Simulation summary

Q: What does rev-vdW-DF2 give for Cu3TaSe3S (space group R3m)?
A: The electron effective mass is 1.10 m_e.

Q: What does DFT (PBEsol) give for Hf4PtCd (space group C2/m)?
A: The formation energy is -0.40 eV/atom.